revPBE run on SrCaNb2O6 (P4/mmm) (remark: doubtful: it includes the strain energy of another functional's geometry) finished: E_form = -2.8 eV per atom
HSE06@PBE run on MgCdHgSe3 (P3m1, No. 156), +1.6% biaxial strain parallel to (11-20) finished: theoretical E_gap = 0.9 eV
DFT-PBEsol run on Zn3In2Si3N8 (Pm, No. 6) finished: shortest bond length from N to its first coordination sphere = 1.698 Å, maximum distance from N to its first-shell neighbors = 2.087 Å
PET-OMat-S (machine-learned potential) run on ReW2O9 (P-3m1) finished: V/N = 14 Å^3/atom
DFT (LDA) run on TiSiO4 (Cmmm) finished: lowest zone-center optical phonon frequency (negative if imaginary) = 107.3 cm^-1
GFN1-xTB (tight binding) run on Mo3ReS8 (P-6m2, No. 187), +2.4% biaxial strain parallel to (0001) (remark: doubtful: it relaxed to a cell whose proportions differ from the given one's by over 8%) finished: theoretical E_gap = 0.0 eV
DFT (r2SCAN) run on ZrMoC2 (P4/mmm, No. 123), +0.75% biaxial strain parallel to (001) finished: (001) out-of-plane strain = -0.281 %
PET-OMat-S (machine-learned potential) run on ordered PbSe0.5Te0.5 (P3m1, No. 156) finished: lowest zone-center optical phonon frequency (negative if imaginary) = 29.59 cm^-1